Simulation summary

Crystal  Space group  System  Theory  Magnetic moment [μB/atom]  experimental value
Co3Pt2Cu3  P4mm  (001)-plane biaxial strain: -3%  DFT (PBE)  0.70  -
tetragonal perovskite SrRuO3  I4/mcm  -  WC  0.32  SrRuO3 (orthorhombic): saturation moment per atom = 0.28 μB (low temperature)